[WC] P4Zr7 (space group #2), S substitutional on P (site 4 of 4), 1-in-16 replacement (remark: doubtful: it includes the strain energy of another functional's geometry): substitutional energy = -0.24 eV
[HSE] C3Hf2Mo2 (space group #2), neutral C vacancy defect (next to 4 Hf and 2 Mo), simulation box of 35 atoms: N(E) within ~0.4 eV of E_F = 0.320 states/eV per atom
[r²SCAN] IrMn2N (space group #187), (11-20) face, 4.0 Å slab (remark: doubtful: the cells may be in different spin or electronic states, so their differences needn't come from the stated change): mean nearest-neighbour (NN) spacing = 2.087 Å, geometric slab thickness excluding atomic radii = 2.793 Å, shortest interatomic distance = 1.910 Å
[BEEF-vdW] Ba2Bi2O2Se3 (space group #12), Sn substitutional on Bi, 1-in-6 replacement (remark: doubtful: the moment doesn't fit the electron count, so bands are partly filled on this k-mesh): cell spin magnetic moment = 0.746 μB, maximum local spin moment = 0.148 μB